{"formula": "ZrTa6Sn6", "sg": "P6/mmm", "xc": "r²SCAN", "real part ε_1 of the complex permittivity for 633 nm light": 2.6, "imaginary relative permittivity (2nk) at 633 nm": 21}